According to r²SCAN + a Boltzmann size-effect model, hexagonal WC (No. 187) ((10-11) top surface, current in that plane and perpendicular to [-12-10], single crystal with fully diffuse surfaces) (remark: not checked against measurements; its bulk resistivity comes from a calculation that missed its lab check) has an electrical resistivity as a 5 nm thin film at 295 K of 49.5 μΩ cm, an electrical resistivity as a 10 nm thin film at 295 K of 32.3 μΩ cm and an electrical resistivity as a 20 nm thin film at 295 K of 22.7 μΩ cm.
According to r²SCAN + a Boltzmann size-effect model, CaCu5-type YCu5 ((0001) top surface, current along [11-20], single crystal with fully diffuse surfaces) (remark: not checked against measurements; its bulk resistivity comes from a calculation that missed its lab check) has an electrical resistivity as a 5 nm thin film at 295 K of 21.0 μΩ cm, an electrical resistivity as a 10 nm thin film at 295 K of 17.1 μΩ cm and an electrical resistivity as a 20 nm thin film at 295 K of 14.7 μΩ cm.
According to r²SCAN + a Boltzmann size-effect model, NbS (No. 187) ((0001) top surface, current along [11-20], single crystal with fully diffuse surfaces) (remark: not checked against measurements; its bulk resistivity comes from a calculation that missed its lab check) has an electrical resistivity as a 5 nm thin film at 295 K of 34.5 μΩ cm, an electrical resistivity as a 10 nm thin film at 295 K of 28.7 μΩ cm and an electrical resistivity as a 20 nm thin film at 295 K of 25.8 μΩ cm.
According to r²SCAN + a Boltzmann size-effect model, eta2-CuAl (No. 12) ((101) top surface, current in that plane and perpendicular to [010], single crystal with fully diffuse surfaces) (remark: not checked against measurements; its bulk resistivity comes from a calculation that missed its lab check) has an electrical resistivity as a 5 nm thin film at 295 K of 15.7 μΩ cm, an electrical resistivity as a 10 nm thin film at 295 K of 10.9 μΩ cm and an electrical resistivity as a 20 nm thin film at 295 K of 8.16 μΩ cm.
At the r²SCAN + a Boltzmann size-effect model level, D023 Al3Zr (I4/mmm) ((001) top surface, current in that plane and perpendicular to [100], single crystal with fully diffuse surfaces, D023 structure) (remark: not checked against measurements; its bulk resistivity comes from a calculation that missed its lab check) shows an electrical resistivity as a 5 nm thin film at 295 K of 17.8 μΩ cm, an electrical resistivity as a 10 nm thin film at 295 K of 13.8 μΩ cm and an electrical resistivity as a 20 nm thin film at 295 K of 11.3 μΩ cm.
At the r²SCAN + a Boltzmann size-effect model level, MAX-phase Ti2AlN ((0001) top surface, current in that plane and perpendicular to [11-20], single crystal with fully diffuse surfaces) (remark: not checked against measurements; its bulk resistivity comes from a calculation that missed its lab check) shows an electrical resistivity as a 5 nm thin film at 295 K of 22.2 μΩ cm, an electrical resistivity as a 10 nm thin film at 295 K of 18.9 μΩ cm and an electrical resistivity as a 20 nm thin film at 295 K of 17.3 μΩ cm.
At the r²SCAN + a Boltzmann size-effect model level, T1-Mo5Si3 ((110) top surface, current along [001], single crystal with fully diffuse surfaces) (remark: not checked against measurements; its bulk resistivity comes from a calculation that missed its lab check) shows an electrical resistivity as a 5 nm thin film at 295 K of 64.7 μΩ cm, an electrical resistivity as a 10 nm thin film at 295 K of 56.1 μΩ cm and an electrical resistivity as a 20 nm thin film at 295 K of 51.9 μΩ cm.
According to r²SCAN + a Boltzmann size-effect model, TaPd2 (No. 71) ((100) top surface, current in that plane and perpendicular to [010], single crystal with fully diffuse surfaces) (remark: not checked against measurements; its bulk resistivity comes from a calculation that missed its lab check) has an electrical resistivity as a 5 nm thin film at 295 K of 44.7 μΩ cm, an electrical resistivity as a 10 nm thin film at 295 K of 38.3 μΩ cm and an electrical resistivity as a 20 nm thin film at 295 K of 34.4 μΩ cm.
According to r²SCAN + a Boltzmann size-effect model, L12 VRh3 ((111) top surface, current along [10-1], single crystal with fully diffuse surfaces) (remark: not checked against measurements; its bulk resistivity comes from a calculation that missed its lab check) has an electrical resistivity as a 5 nm thin film at 295 K of 19.3 μΩ cm, an electrical resistivity as a 10 nm thin film at 295 K of 14.9 μΩ cm and an electrical resistivity as a 20 nm thin film at 295 K of 12.5 μΩ cm.
At the r²SCAN + a Boltzmann size-effect model level, ZrIr (No. 63) ((100) top surface, current in that plane and perpendicular to [001], single crystal with fully diffuse surfaces) (remark: not checked against measurements; its bulk resistivity comes from a calculation that missed its lab check) shows an electrical resistivity as a 5 nm thin film at 295 K of 96.9 μΩ cm, an electrical resistivity as a 10 nm thin film at 295 K of 70.8 μΩ cm and an electrical resistivity as a 20 nm thin film at 295 K of 56.2 μΩ cm.
According to r²SCAN + a Boltzmann size-effect model, Nb2B3 (No. 63) (averaged over orientations, single crystal with fully diffuse surfaces) (remark: not checked against measurements; its bulk resistivity comes from a calculation that missed its lab check) has an electrical resistivity as a 5 nm thin film at 295 K of 23.5 μΩ cm, an electrical resistivity as a 10 nm thin film at 295 K of 18.0 μΩ cm, an electrical resistivity as a 20 nm thin film at 295 K of 15.1 μΩ cm and an electrical resistivity as a 50 nm thin film at 295 K of 13.4 μΩ cm.
According to PBEsol + a Boltzmann size-effect model, Ru2Si (Pnma) (averaged over orientations, single crystal with fully diffuse surfaces) (remark: not checked against measurements; its bulk resistivity comes from a calculation that missed its lab check) has an electrical resistivity as a 5 nm thin film at 295 K of 52.0 μΩ cm, an electrical resistivity as a 10 nm thin film at 295 K of 45.0 μΩ cm, an electrical resistivity as a 20 nm thin film at 295 K of 41.5 μΩ cm and an electrical resistivity as a 50 nm thin film at 295 K of 39.6 μΩ cm.
At the r²SCAN + a Boltzmann size-effect model level, YCu2Si2 (I4/mmm) ((001) top surface, current along [100], single crystal with fully diffuse surfaces) (remark: not checked against measurements; its bulk resistivity comes from a calculation that missed its lab check) shows an electrical resistivity as a 5 nm thin film at 295 K of 19.4 μΩ cm, an electrical resistivity as a 10 nm thin film at 295 K of 15.3 μΩ cm and an electrical resistivity as a 20 nm thin film at 295 K of 12.8 μΩ cm.
At the r²SCAN + a Boltzmann size-effect model level, B19 WIr (No. 51) ((101) top surface, current along [010], single crystal with fully diffuse surfaces) (remark: not checked against measurements; its bulk resistivity comes from a calculation that missed its lab check) shows an electrical resistivity as a 5 nm thin film at 295 K of 17.3 μΩ cm, an electrical resistivity as a 10 nm thin film at 295 K of 14.7 μΩ cm and an electrical resistivity as a 20 nm thin film at 295 K of 13.1 μΩ cm.
According to r²SCAN + a Boltzmann size-effect model, SrAg2Si2 (No. 139) ((100) top surface, current along [010], single crystal with fully diffuse surfaces) (remark: not checked against measurements; its bulk resistivity comes from a calculation that missed its lab check) has an electrical resistivity as a 5 nm thin film at 295 K of 27.5 μΩ cm, an electrical resistivity as a 10 nm thin film at 295 K of 19.9 μΩ cm and an electrical resistivity as a 20 nm thin film at 295 K of 15.7 μΩ cm.
According to r²SCAN + a Boltzmann size-effect model, CaNi2Ge2 (No. 139) ((100) top surface, current along [010], single crystal with fully diffuse surfaces) (remark: not checked against measurements; its bulk resistivity comes from a calculation that missed its lab check) has an electrical resistivity as a 5 nm thin film at 295 K of 29.3 μΩ cm, an electrical resistivity as a 10 nm thin film at 295 K of 24.2 μΩ cm and an electrical resistivity as a 20 nm thin film at 295 K of 21.6 μΩ cm.
At the r²SCAN + SOC + a Boltzmann size-effect model level, cubic Laves phase Al2La (averaged over orientations, single crystal with fully diffuse surfaces) (remark: not checked against measurements; its bulk resistivity comes from a calculation that missed its lab check) shows an electrical resistivity as a 5 nm thin film at 295 K of 69.2 μΩ cm, an electrical resistivity as a 10 nm thin film at 295 K of 60.4 μΩ cm, an electrical resistivity as a 20 nm thin film at 295 K of 56.1 μΩ cm and an electrical resistivity as a 50 nm thin film at 295 K of 53.6 μΩ cm.
According to r²SCAN + a Boltzmann size-effect model, L12 ZrIr3 (averaged over orientations, single crystal with fully diffuse surfaces) (remark: not checked against measurements; its bulk resistivity comes from a calculation that missed its lab check) has an electrical resistivity as a 5 nm thin film at 295 K of 17.6 μΩ cm, an electrical resistivity as a 10 nm thin film at 295 K of 13.5 μΩ cm, an electrical resistivity as a 20 nm thin film at 295 K of 11.3 μΩ cm and an electrical resistivity as a 50 nm thin film at 295 K of 9.97 μΩ cm.
According to PBEsol + a Boltzmann size-effect model, Nb3Be2 (No. 127) (averaged over orientations, single crystal with fully diffuse surfaces) (remark: not checked against measurements; its bulk resistivity comes from a calculation that missed its lab check) has an electrical resistivity as a 5 nm thin film at 295 K of 50.9 μΩ cm, an electrical resistivity as a 10 nm thin film at 295 K of 45.9 μΩ cm, an electrical resistivity as a 20 nm thin film at 295 K of 43.6 μΩ cm and an electrical resistivity as a 50 nm thin film at 295 K of 42.3 μΩ cm.
According to r²SCAN + a Boltzmann size-effect model, rock-salt HfN ((110) top surface, current along [1-10], single crystal with fully diffuse surfaces) (remark: not checked against measurements; its bulk resistivity comes from a calculation that missed its lab check) has an electrical resistivity as a 5 nm thin film at 295 K of 23.3 μΩ cm, an electrical resistivity as a 10 nm thin film at 295 K of 19.0 μΩ cm and an electrical resistivity as a 20 nm thin film at 295 K of 17.0 μΩ cm.
According to r²SCAN + a Boltzmann size-effect model, LaCu2 (No. 191) ((11-20) top surface, current along [0001], single crystal with fully diffuse surfaces) (remark: not checked against measurements; its bulk resistivity comes from a calculation that missed its lab check) has an electrical resistivity as a 5 nm thin film at 295 K of 38.8 μΩ cm, an electrical resistivity as a 10 nm thin film at 295 K of 33.0 μΩ cm and an electrical resistivity as a 20 nm thin film at 295 K of 29.9 μΩ cm.
According to r²SCAN + a Boltzmann size-effect model, hexagonal ReB2 ((10-10) top surface, current along [-12-10], single crystal with fully diffuse surfaces) (remark: not checked against measurements; its bulk resistivity comes from a calculation that missed its lab check) has an electrical resistivity as a 5 nm thin film at 295 K of 29.2 μΩ cm, an electrical resistivity as a 10 nm thin film at 295 K of 21.1 μΩ cm and an electrical resistivity as a 20 nm thin film at 295 K of 16.7 μΩ cm.
According to r²SCAN + a Boltzmann size-effect model, Mg2Ni3Si (R-3m) ((0001) top surface, current in that plane and perpendicular to [11-20], single crystal with fully diffuse surfaces) (remark: not checked against measurements; its bulk resistivity comes from a calculation that missed its lab check) has an electrical resistivity as a 5 nm thin film at 295 K of 68.3 μΩ cm, an electrical resistivity as a 10 nm thin film at 295 K of 47.9 μΩ cm and an electrical resistivity as a 20 nm thin film at 295 K of 35.8 μΩ cm.
At the RPBE + a Boltzmann size-effect model level, NbRh3 (No. 194) (averaged over orientations, single crystal with fully diffuse surfaces) (remark: not checked against measurements; its bulk resistivity comes from a calculation that missed its lab check) shows an electrical resistivity as a 5 nm thin film at 295 K of 22.0 μΩ cm, an electrical resistivity as a 10 nm thin film at 295 K of 17.1 μΩ cm, an electrical resistivity as a 20 nm thin film at 295 K of 14.5 μΩ cm and an electrical resistivity as a 50 nm thin film at 295 K of 13.0 μΩ cm.
At the r²SCAN + a Boltzmann size-effect model level, MgNiGe (Pnma) ((111) top surface, current along [1-10], single crystal with fully diffuse surfaces) (remark: not checked against measurements; its bulk resistivity comes from a calculation that missed its lab check) shows an electrical resistivity as a 5 nm thin film at 295 K of 46.7 μΩ cm, an electrical resistivity as a 10 nm thin film at 295 K of 36.6 μΩ cm and an electrical resistivity as a 20 nm thin film at 295 K of 31.0 μΩ cm.
According to PBEsol + a Boltzmann size-effect model, CuBe (No. 221) (averaged over orientations, single crystal with fully diffuse surfaces) (remark: not checked against measurements; its bulk resistivity comes from a calculation that missed its lab check) has an electrical resistivity as a 5 nm thin film at 295 K of 9.83 μΩ cm, an electrical resistivity as a 10 nm thin film at 295 K of 7.03 μΩ cm, an electrical resistivity as a 20 nm thin film at 295 K of 5.49 μΩ cm and an electrical resistivity as a 50 nm thin film at 295 K of 4.54 μΩ cm.
According to r²SCAN + a Boltzmann size-effect model, Hf2Si (No. 140) ((110) top surface, current along [001], single crystal with fully diffuse surfaces) (remark: not checked against measurements; its bulk resistivity comes from a calculation that missed its lab check) has an electrical resistivity as a 5 nm thin film at 295 K of 20.0 μΩ cm, an electrical resistivity as a 10 nm thin film at 295 K of 16.7 μΩ cm and an electrical resistivity as a 20 nm thin film at 295 K of 15.0 μΩ cm.
According to r²SCAN + a Boltzmann size-effect model, CaCu5-type SrCu5 ((11-20) top surface, current along [0001], single crystal with fully diffuse surfaces) (remark: not checked against measurements; its bulk resistivity comes from a calculation that missed its lab check) has an electrical resistivity as a 5 nm thin film at 295 K of 12.2 μΩ cm, an electrical resistivity as a 10 nm thin film at 295 K of 9.45 μΩ cm and an electrical resistivity as a 20 nm thin film at 295 K of 8.10 μΩ cm.
At the r²SCAN + a Boltzmann size-effect model level, fcc Au ((110) top surface, current in that plane and perpendicular to [1-10], single crystal with fully diffuse surfaces) shows an electrical resistivity as a 5 nm thin film at 295 K of 13.0 μΩ cm, an electrical resistivity as a 10 nm thin film at 295 K of 8.06 μΩ cm and an electrical resistivity as a 20 nm thin film at 295 K of 5.40 μΩ cm.
At the r²SCAN + a Boltzmann size-effect model level, Al8Mo3 (No. 12) ((100) top surface, current in that plane and perpendicular to [010], single crystal with fully diffuse surfaces) (remark: not checked against measurements; its bulk resistivity comes from a calculation that missed its lab check; it has a gap in HSE06, so may be no metal) shows an electrical resistivity as a 5 nm thin film at 295 K of 681 μΩ cm, an electrical resistivity as a 10 nm thin film at 295 K of 465 μΩ cm and an electrical resistivity as a 20 nm thin film at 295 K of 339 μΩ cm.
At the r²SCAN + SOC + a Boltzmann size-effect model level, fluorite-type PtIn2 (averaged over orientations, single crystal with fully diffuse surfaces) (remark: not checked against measurements; its bulk resistivity comes from a calculation that missed its lab check) shows an electrical resistivity as a 5 nm thin film at 295 K of 15.2 μΩ cm, an electrical resistivity as a 10 nm thin film at 295 K of 10.9 μΩ cm, an electrical resistivity as a 20 nm thin film at 295 K of 8.59 μΩ cm and an electrical resistivity as a 50 nm thin film at 295 K of 7.14 μΩ cm.
According to r²SCAN + a Boltzmann size-effect model, Ta2N (No. 164) ((11-20) top surface, current in that plane and perpendicular to [0001], single crystal with fully diffuse surfaces) (remark: not checked against measurements; its bulk resistivity comes from a calculation that missed its lab check) has an electrical resistivity as a 5 nm thin film at 295 K of 32.4 μΩ cm, an electrical resistivity as a 10 nm thin film at 295 K of 27.1 μΩ cm and an electrical resistivity as a 20 nm thin film at 295 K of 24.5 μΩ cm.